DFT results

CoIr9Ru2 (P4/mmm) (at 4.5 GPa) was studied in SCAN+rVV10, where its magnetization M equals 0.17 Bohr magnetons per atom.
Ag2Cl5FTc (I4mm) was studied in r²SCAN, where its formation enthalpy equals -0.82 eV atom⁻¹.
Within PET-OMat-S (machine-learned potential), Co2RuSi5Ti (P3m1) is found to have a formation enthalpy of -0.43 eV atom⁻¹.
shandite-type In2Ni3Se2 was studied in TPSS, where its density of electronic states g(E) within roughly 0.2 eV on either side of the Fermi level equals 0.538 states/eV per atom.
Within HSE06@PBE, InAl2As3 (Imm2) (+1% uniaxial strain along [001]) is found to have a theoretical lowest direct bandgap of 1.764 eV.
Within PET-OMAD-S (machine-learned potential), Ag2SSe2Ti (Cmc21) is found to have a K_0 of 39 GPa.
SSbSc2 (R-3m) (on the lattice of Sc2BiS) was studied in HSE06, where its K_0 equals 75 GPa.
Ge3Pb (R3m) was studied in PET-OMAD-S (machine-learned potential), where its elastic constant C44 equals 18.79 GPa, its Voigt-Reuss-Hill Poisson ratio ν_VRH equals 0.309, its speed of sound (longitudinal, polycrystalline) equals 3.437 km s⁻¹, its v_t (polycrystal) equals 1.807 km s⁻¹ and its elastic Debye temperature θ_D equals 200.3 K.